Computed values

Crystal  Space group  Case  Functional  Surface formation energy [J/m2]
RbCeTe2  R-3m  (10-14) surface, ending in Te over RbCe  r2SCAN+rVV10  0.38
Co₂₁Ga₂B₆(100) slab  Fm-3m  terminated by a half layer of Ga, with B beneath  r2SCAN meta-GGA  2.36
KClO₃(011) slab  Pnma  O-terminated, with O and Cl beneath  r2SCAN meta-GGA  0.20
HfBe(010) slab  Cmcm  Hf-terminated, with Be beneath  r2SCAN meta-GGA  1.78
NaNd₃GeS₇(11-20) slab  P6₃  Nd-terminated, with S beneath  r2SCAN meta-GGA  0.89
Sc₂HfN₂(10-11) slab  R-3m  terminated by a half layer of Hf, with Sc beneath  r2SCAN meta-GGA  2.25
CaV₄O₆(130) slab  Cmcm  terminated by a half layer of CaO, with O beneath  r2SCAN meta-GGA  1.17
TlTmTe₂(0001) slab  R-3m  terminated by a half layer of Tl, with Te beneath  r2SCAN+rVV10  0.33